Calculations on Si₂H₆* scission to SiH₃SiH₂* + H* over Ni-terminated δ-phase Ni₂Si (100) (lattice axes b < a < c) carrying 2.9 preadsorbed CH₂CHCH₂ per nm² (slab cell with a surface area of 1.05 nm²) with optB88-vdW//rev-vdW-DF2 (remark: the same calculation in rev-vdW-DF2 missed its lab check on clean surfaces' barriers; the layer rearranges into a higher form than its reference, and a lower one may exist; an adsorbate has partly split) yield an E_TS − E(separately adsorbed products) of 0.26 eV.